Computed values

Q: What does optB88-vdW//rev-vdW-DF2 give for the dissociation of adsorbed BH3 into adsorbed BH2 and H on Mo(110) (remark: the same calculation in rev-vdW-DF2 missed its lab check)?
A: The reaction barrier measured from the adsorbed reactant is 0.42 eV and the transition-state energy referenced to the vapour-phase reactant is -2.39 eV.

Task: estimate the r2SCAN+rVV10//rev-vdW-DF2 result for the dissociation of adsorbed CHCHCHCH into adsorbed CHCHCHC and H on Ru(0001) (remark: the same calculation in rev-vdW-DF2 missed its lab check).
Answer: reaction barrier measured from the adsorbed reactant 0.23 eV

Q: What does optB88-vdW//rev-vdW-DF2 give for the reaction BHN(C(CH3)(NCH3))(CH3)* → Me-amd* + BH* on Rh(111) (Me-amd: N,N'-dimethylacetamidinate) (remark: the same calculation in rev-vdW-DF2 missed its lab check; only an estimate, as no saddle converged)?
A: The reaction barrier measured from the adsorbed reactant is 0.68 eV.